DFT results

formula  space group  case  functional  remark  result
GaAu2Mg  No. 225  ε_biax = +2.4% in the (001) plane  GW (G0W0 from PBEsol)  doubtful  mean Fermi speed 11.76 10⁵ m/s
CdGaAlSe2TeS  P1  -  DFT (r2SCAN)  -  average electron effective mass 0.20 m0
Ru4La2GeSb3  No. 115  -  DFT (PBEsol)  -  bulk modulus K 140 GPa
NiMgN  No. 123  -  vdW-DF2  -  volume 12.4 Å³ per atom
Bi2InAu2Ag  No. 115  -  hybrid DFT (HSE06)  -  calculated bandgap energy 0.00 eV
AuUCsTe3  No. 63  ε_biax = +2.4% in the (010) plane  v2-sregTM  -  magnetization M 0.33 μ_B/atom
C14H14N4S6  No. 2  -  rVV10  -  volume 11.5 Å³ per atom
InNiZrLi  No. 215  -  SG4  -  electronic density of states near the Fermi level (within about 0.4 eV) 0.539 states/eV per atom; total-energy difference E − E(ordered F-43m) 186.1 meV per atom
InPtMnTi  No. 216  in the TiMnPtAl lattice  hybrid DFT (HSE06)  doubtful: a missing or small moment may come from starting with too little spin, or none  largest atomic spin magnetic moment 0.001 Bohr magnetons
PdNbSi  No. 62  ε_biax = +1% in the (001) plane  hybrid DFT (HSE06)  -  electronic density of states near the Fermi level (within about 0.4 eV) 0.415 states/eV per atom; elastic strain energy 2.820 meV per atom; average in-plane stress (tensile positive) 3.177 GPa
In3AgAu3Pd2  No. 189  -  DFT (r2SCAN)  -  volume 18.2 Å³ per atom
Ta2VSnSe8  P3m1  -3% uniaxial strain along [11-20], other dimensions held  DFT-LDA  -  electronic density of states near the Fermi level (within about 0.4 eV) 0.531 states/eV per atom; spin polarization P close to the Fermi level 16.50 %; largest atomic spin magnetic moment 0.935 Bohr magnetons
Ta2VWN4  P3m1  -1.2% biaxial strain in the (0001) plane  DFT (r2SCAN)  -  cell length a 2.828 Å; cell parameter along the c axis 11.45 Å; mass density 13.67 g cm⁻³; mean nearest-neighbour distance 2.149 Å; shortest N–X distance (X in the first shell) 2.075 Å; maximum first-shell bond length around nitrogen 2.233 Å
NiTi2Si2  No. 127  -  DFT-LDA  -  E_f -0.83 eV atom⁻¹
GaMn6Ge  No. 123  ε_biax = -1% in the (100) plane  PET-OMat-S (machine-learned potential)  -  elastic strain energy 0.700 meV per atom; average in-plane stress (tensile positive) -1.047 GPa
Cd6S5Te  No. 146  +1% uniaxial deformation along [1-100], cell otherwise fixed  EV93  -  average electron effective mass 0.17 m0